* anatase (TiO2), In at an interstitial site, in the lowest-energy configuration along its migration path: DFT-PBEsol (remark: not checked against measurements) relaxation volume (charge state +3, electron reservoir at the VBM) 25.2 Å^3, ΔV_rel (q = +3, EF = EC) 21.6 Å^3
* TiSi2 in Cmcm, O interstitial migration, highest saddle point along the three-dimensional migration path, O adjacent to 2 Si and 2 Ti: DFT (r2SCAN) (remark: rough, from a coarse k-mesh) trace of the relaxation volume tensor 12.9 Å^3
* C in Fd-3m, interstitial Al, in the lowest form on its migration path: DFT (r2SCAN) (remark: this method missed its lab check) relaxation volume (charge state +1, electron reservoir at the VBM) 15.5 Å^3, ΔV_rel (q = +1, EF = EC) 16.3 Å^3
* quartz (SiO2) in P3221, substitutional C impurity at the Si site adjacent to Cu at an interstitial site, most favourable atomic arrangement for each defect charge: HSEsol (remark: not checked against measurements) relaxation volume (charge state +1, electron reservoir at the VBM) -28.7 Å^3, ΔV_rel (q = +1, EF = EC) -12.0 Å^3, ∂E^f/∂ε_biax, (001) plane, tensile ε > 0, q = +1, EF = VBM 92 meV/%, minimum ∂E_form/∂ε over orientations, uniaxial tension along [100] with lateral relaxation, charge state +1, Fermi level at Ev 9 meV/%, maximum strain derivative of the defect formation energy over orientations, uniaxial tension along [100], charge state +1, Fermi level at the VBM 57 meV/%
* rutile SnO2 in P42/mnm, Al on Sn's site, in its lowest form at each charge: hybrid DFT (HSE06) (remark: not checked against measurements) relaxation volume (charge state -1, electron reservoir at the VBM) -7.4 Å^3, ΔV_rel (q = -1, EF = EC) -16.2 Å^3, ∂E^f/∂ε_biax, (001) plane, tensile ε > 0, q = -1, EF = VBM 78 meV/%, strain derivative of the defect formation energy under uniaxial tension along [100], charge state -1, Fermi level at the VBM 16 meV/%
* Ru, substitutional Ge dopant: DFT (r2SCAN) (remark: the same calculation in PBEsol missed its lab check) trace of the relaxation volume tensor 0.9 Å^3, slope of the defect formation energy versus biaxial strain in the (001) plane (tensile positive) 2 meV/%, slope of defect formation energy vs. axial tensile strain, uniaxial stress in the [100] direction 1 meV/%
* ordered Hf0.5Zr0.5O2 in Pc, substitutional Al impurity at the Zr site adjacent to H at an interstitial site, ordered phase of the alloy, minimum-energy defect configuration at each q: DFT (r2SCAN) (remark: not checked against measurements) relaxation volume in charge state 0 -1.2 Å^3, formation energy sensitivity to equibiaxial tensile strain in the (001) plane for the defect with charge 0, ∂E_form/∂ε 38 meV/%, strain coefficient of the formation energy for uniaxial stress along [100], tension positive, charge state q = 0 -53 meV/%
* AlN, substitutional O impurity at the N site adjacent to a N monovacancy, most favourable atomic arrangement for each defect charge: hybrid DFT (HSE06) (remark: not checked against measurements) relaxation volume (charge state +1, electron reservoir at the VBM) -1.0 Å^3, ΔV_rel (q = +1, EF = EC) 5.9 Å^3, ∂E^f/∂ε_biax, (001) plane, tensile ε > 0, q = +1, EF = VBM 136 meV/%, minimum ∂E_form/∂ε over orientations, uniaxial tension along [100] with lateral relaxation, charge state +1, Fermi level at Ev 32 meV/%, maximum strain derivative of the defect formation energy over orientations, uniaxial tension along [100], charge state +1, Fermi level at the VBM 82 meV/%